First-principles data

## Au3C6CoKN6 [P312]
r2SCAN results
K-site Vzz: 1.10 ×10²¹ V/m²
potassium electric field gradient (EFG) asymmetry parameter: 0.00
K quadrupolar coupling constant CQ (absolute value): 1.60 MHz
highest zero-field quadrupole resonance frequency of the K nuclei: 0.800 MHz
Co-site Vzz: 11.4 ×10²¹ V/m²
cobalt electric field gradient (EFG) asymmetry parameter: 0.00

## K2O12P4Zn [Cc]
r2SCAN results
Zn-site Vzz: 4.77 ×10²¹ V/m²
zinc electric field gradient (EFG) asymmetry parameter: 0.47
Zn quadrupolar coupling constant CQ (absolute value): 14.1 MHz
highest zero-field quadrupole resonance frequency of the Zn nuclei: 4.07 MHz

## As3O14Sr5 [P63/m]
r2SCAN results
As-site Vzz: 0.91 ×10²¹ V/m²
arsenic electric field gradient (EFG) asymmetry parameter: 0.40
As quadrupolar coupling constant CQ (absolute value): 6.81 MHz
highest zero-field quadrupole resonance frequency of the As nuclei: 3.50 MHz

## TaNb2W [P4/mmm]
r2SCAN results
Ta-site Vzz: -0.37 ×10²¹ V/m²
tantalum electric field gradient (EFG) asymmetry parameter: 0.00
Ta quadrupolar coupling constant CQ (absolute value): 28.0 MHz
highest zero-field quadrupole resonance frequency of the Ta nuclei: 6.00 MHz
Nb-site Vzz: 3.20 ×10²¹ V/m²
niobium electric field gradient (EFG) asymmetry parameter: 0.92

## BN4Zr5 [I4/m]
r2SCAN results
B-site Vzz: 0.43 ×10²¹ V/m²
boron electric field gradient (EFG) asymmetry parameter: 0.00
B quadrupolar coupling constant CQ (absolute value): 0.423 MHz
highest zero-field quadrupole resonance frequency of the B nuclei: 0.212 MHz
N-site Vzz: 0.49 ×10²¹ V/m²
nitrogen electric field gradient (EFG) asymmetry parameter: 0.31

## BBaLaS4 [P21/m]
r2SCAN results
Ba-site Vzz: 6.83 ×10²¹ V/m²
barium electric field gradient (EFG) asymmetry parameter: 0.16
Ba quadrupolar coupling constant CQ (absolute value): 39.0 MHz
highest zero-field quadrupole resonance frequency of the Ba nuclei: 19.6 MHz
La-site Vzz: -9.70 ×10²¹ V/m²
lanthanum electric field gradient (EFG) asymmetry parameter: 0.58

## Cu4Ga3SiY2 [P-4m2]
r2SCAN results
Y-site Vzz: 3.08 ×10²¹ V/m²
yttrium electric field gradient (EFG) asymmetry parameter: 0.50
Si-site Vzz: -2.99 ×10²¹ V/m²
silicon electric field gradient (EFG) asymmetry parameter: 0.00

## NaNp2Rb3Se6 [C2/m]
r²SCAN+rVV10 results
Na-site Vzz: 0.31 ×10²¹ V/m²
sodium electric field gradient (EFG) asymmetry parameter: 0.40
Na quadrupolar coupling constant CQ (absolute value): 0.782 MHz
highest zero-field quadrupole resonance frequency of the Na nuclei: 0.401 MHz

## N3SrTc [C2/c]
r2SCAN results
Tc-site Vzz: 5.36 ×10²¹ V/m²
technetium electric field gradient (EFG) asymmetry parameter: 0.53
Tc quadrupolar coupling constant CQ (absolute value): 16.7 MHz
highest zero-field quadrupole resonance frequency of the Tc nuclei: 2.72 MHz

## Al3Cu2PdSc2Zr [Amm2]
r2SCAN results
Cu-site Vzz: -2.25 ×10²¹ V/m²
copper electric field gradient (EFG) asymmetry parameter: 0.90
Cu quadrupolar coupling constant CQ (absolute value): 12.0 MHz
highest zero-field quadrupole resonance frequency of the Cu nuclei: 6.74 MHz

## IIrS [Pmmn]
r²SCAN+rVV10 results
S-site Vzz: -2.39 ×10²¹ V/m²
sulfur electric field gradient (EFG) asymmetry parameter: 0.07
S quadrupolar coupling constant CQ (absolute value): 4.02 MHz
highest zero-field quadrupole resonance frequency of the S nuclei: 2.01 MHz
I-site Vzz: -57.5 ×10²¹ V/m²
iodine electric field gradient (EFG) asymmetry parameter: 0.06

## La4Rh3 [I-43d]
r2SCAN results
La-site Vzz: -4.95 ×10²¹ V/m²
lanthanum electric field gradient (EFG) asymmetry parameter: 0.00
La quadrupolar coupling constant CQ (absolute value): 24.7 MHz
highest zero-field quadrupole resonance frequency of the La nuclei: 5.28 MHz
Rh-site Vzz: -12.1 ×10²¹ V/m²
rhodium electric field gradient (EFG) asymmetry parameter: 0.00

## Cl9P2Rb3 [P-3m1]
r²SCAN+rVV10 results
P-site Vzz: -2.94 ×10²¹ V/m²
phosphorus electric field gradient (EFG) asymmetry parameter: 0.00

## B2BiO6Sc [R-3]
r2SCAN results
Bi-site Vzz: -8.17 ×10²¹ V/m²
bismuth electric field gradient (EFG) asymmetry parameter: 0.00
Bi quadrupolar coupling constant CQ (absolute value): 83.3 MHz
highest zero-field quadrupole resonance frequency of the Bi nuclei: 13.9 MHz
Sc-site Vzz: -1.39 ×10²¹ V/m²
scandium electric field gradient (EFG) asymmetry parameter: 0.00

## KBeCmF6 [P21/m]
r2SCAN results
K-site Vzz: 0.78 ×10²¹ V/m²
potassium electric field gradient (EFG) asymmetry parameter: 0.81
K quadrupolar coupling constant CQ (absolute value): 1.13 MHz
highest zero-field quadrupole resonance frequency of the K nuclei: 0.624 MHz
Be-site Vzz: -0.067 ×10²¹ V/m²
beryllium electric field gradient (EFG) asymmetry parameter: 0.95

## Zr3Pt12Ga [P4/mmm]
r2SCAN results
Ga-site Vzz: 0.02 ×10²¹ V/m²

## AsMn2PSr [I4mm]
r2SCAN results
Sr-site Vzz: -0.93 ×10²¹ V/m²
strontium electric field gradient (EFG) asymmetry parameter: 0.00
Sr quadrupolar coupling constant CQ (absolute value): 6.88 MHz
highest zero-field quadrupole resonance frequency of the Sr nuclei: 1.15 MHz
Mn-site Vzz: 2.74 ×10²¹ V/m²
manganese electric field gradient (EFG) asymmetry parameter: 0.58

## Ag2La5Si2 [Cmce]
r2SCAN results
Ag-site Vzz: 5.81 ×10²¹ V/m²
silver electric field gradient (EFG) asymmetry parameter: 0.26
Si-site Vzz: 2.44 ×10²¹ V/m²
silicon electric field gradient (EFG) asymmetry parameter: 0.35

## Mo2S4V [C2/m]
r2SCAN results
V-site Vzz: -1.44 ×10²¹ V/m²
vanadium electric field gradient (EFG) asymmetry parameter: 0.21
V quadrupolar coupling constant CQ (absolute value): 1.82 MHz
highest zero-field quadrupole resonance frequency of the V nuclei: 0.388 MHz
Mo-site Vzz: 3.67 ×10²¹ V/m²
molybdenum electric field gradient (EFG) asymmetry parameter: 0.24

## AlCo4Sc5 [P4/mmm]
r2SCAN results
Al-site Vzz: -1.03 ×10²¹ V/m²
aluminum electric field gradient (EFG) asymmetry parameter: 0.00
Al quadrupolar coupling constant CQ (absolute value): 3.65 MHz
highest zero-field quadrupole resonance frequency of the Al nuclei: 1.09 MHz

## VW [Imma]
r2SCAN results
V-site Vzz: -1.00 ×10²¹ V/m²
vanadium electric field gradient (EFG) asymmetry parameter: 0.50
V quadrupolar coupling constant CQ (absolute value): 1.26 MHz
highest zero-field quadrupole resonance frequency of the V nuclei: 0.263 MHz
W-site Vzz: 5.04 ×10²¹ V/m²
tungsten electric field gradient (EFG) asymmetry parameter: 0.73

## C18H18Cl2N2 [P21/c]
r²SCAN+rVV10 results
N-site Vzz: -9.11 ×10²¹ V/m²
nitrogen electric field gradient (EFG) asymmetry parameter: 0.18
N quadrupolar coupling constant CQ (absolute value): 4.50 MHz
highest zero-field quadrupole resonance frequency of the N nuclei: 3.58 MHz
Cl-site Vzz: 34.0 ×10²¹ V/m²
chlorine electric field gradient (EFG) asymmetry parameter: 0.14

## Nb2SnV [P42/mmc]
r2SCAN results
Nb-site Vzz: 5.28 ×10²¹ V/m²
niobium electric field gradient (EFG) asymmetry parameter: 0.58
Nb quadrupolar coupling constant CQ (absolute value): 40.9 MHz
highest zero-field quadrupole resonance frequency of the Nb nuclei: 6.62 MHz
V-site Vzz: -0.43 ×10²¹ V/m²
vanadium electric field gradient (EFG) asymmetry parameter: 0.00

## Y6AtO12 [R-3]
r2SCAN results
Y-site Vzz: -10.9 ×10²¹ V/m²
yttrium electric field gradient (EFG) asymmetry parameter: 0.31
At-site Vzz: -3.33 ×10²¹ V/m²
astatine electric field gradient (EFG) asymmetry parameter: 0.00

## CoCr4InSe8 [F-43m]
r2SCAN results
Co-site Vzz: 0.00 ×10²¹ V/m²
In-site Vzz: 0.00 ×10²¹ V/m²
Cr-site Vzz: -0.81 ×10²¹ V/m²
chromium electric field gradient (EFG) asymmetry parameter: 0.00
Cr quadrupolar coupling constant CQ (absolute value): 2.95 MHz
highest zero-field quadrupole resonance frequency of the Cr nuclei: 1.47 MHz

## Au4Pd3Y [I4/mmm]
r2SCAN results
Y-site Vzz: -2.39 ×10²¹ V/m²
yttrium electric field gradient (EFG) asymmetry parameter: 0.00

## CuIrS4Sn [Imma]
r2SCAN results
Cu-site Vzz: 0.74 ×10²¹ V/m²
copper electric field gradient (EFG) asymmetry parameter: 0.36
Cu quadrupolar coupling constant CQ (absolute value): 3.92 MHz
highest zero-field quadrupole resonance frequency of the Cu nuclei: 2.00 MHz
Sn-site Vzz: -6.37 ×10²¹ V/m²
tin electric field gradient (EFG) asymmetry parameter: 0.52

## lithium hafnate [C2/c]
r2SCAN results
Hf-site Vzz: -5.77 ×10²¹ V/m²
hafnium electric field gradient (EFG) asymmetry parameter: 0.05
Hf quadrupolar coupling constant CQ (absolute value): 471 MHz
highest zero-field quadrupole resonance frequency of the Hf nuclei: 101 MHz

## CoMgY [C2/m]
r2SCAN results
Co-site Vzz: -4.23 ×10²¹ V/m²
cobalt electric field gradient (EFG) asymmetry parameter: 0.00
Co quadrupolar coupling constant CQ (absolute value): 42.9 MHz
highest zero-field quadrupole resonance frequency of the Co nuclei: 9.20 MHz

## Ni7AlAs2Te2 [I4/mmm]
r2SCAN results
Al-site Vzz: -0.34 ×10²¹ V/m²
aluminum electric field gradient (EFG) asymmetry parameter: 0.00
Al quadrupolar coupling constant CQ (absolute value): 1.20 MHz
highest zero-field quadrupole resonance frequency of the Al nuclei: 0.360 MHz
As-site Vzz: -5.69 ×10²¹ V/m²
arsenic electric field gradient (EFG) asymmetry parameter: 0.00

## F8NpRb3 [I4/mmm]
r²SCAN+U results
F-site Vzz: 7.08 ×10²¹ V/m²
fluorine electric field gradient (EFG) asymmetry parameter: 0.21

## Ba6BiSe4 [Cmcm]
r²SCAN+rVV10 results
Bi-site Vzz: -30.6 ×10²¹ V/m²
bismuth electric field gradient (EFG) asymmetry parameter: 0.54
Bi quadrupolar coupling constant CQ (absolute value): 312 MHz
highest zero-field quadrupole resonance frequency of the Bi nuclei: 50.8 MHz